crystal, space group, case, functional, result
MgCdZn6O8, P3m1, "neutral Zn vacancy (V_Zn) (site 2 of 2), 32-atom cell", SCAN+rVV10, calculated widest gap near the Fermi level 0.967 eV; calculated gap between filled and empty levels 0.000 eV
(11-20)-oriented InAl3N2As2 surface, P3m1, 3.6 Å film, HSE12s, calculated smallest direct gap 2.838 eV